Calculated properties

crystal & system & theory & remark & log10 of the uptake rate ratio, TiN(100) versus HfO$_2$, 150 °C & log10 of the uptake rate ratio, TiN(100) versus HfO$_2$, 250 °C \\
\hline
bare (100) face of TiN vs. amorphous HfO$_2$ with 6.7 OH per nm² & initial uptake of tetrakis(dimethylamido)hafnium after the inhibitor (dimethylamino)trimethylsilane (100 Pa; a layer with a one-molecule gap in each cell wherever it stays), precursor at 10 Pa & transition-state theory on optB88-vdW//r2SCAN+rVV10 (no better than guessing on published processes) & r2SCAN+rVV10 missed its lab check on sticking probabilities; first steps on ideal surfaces, not a film's selectivity; one patch of a glass that a learned potential made; this approach missed its lab check on selectivity; uptake on HfO2 is rough; uptake on TiN(100) may be too high & 0.0 & 0.1 \\